Calculated properties

r2SCAN gives Y₂Ir₂In (Cmmm) a volume of 22.5 A^3/atom.

r2SCAN+U gives Co(ClO2)Cl2 (Cmcm) a volume of 20.4 A^3/atom.